First-principles data

Calculations on Ru11TcO47Br [P1, #1] with HSE06 yield a calculated Eg^SOC of 2.68 eV.
With HSE06, we obtain for Tl2Ho5In(AsO4)8 [Pmm2, #25] (remark: 4f levels left out) a calculated Eg^SOC of 3.92 eV.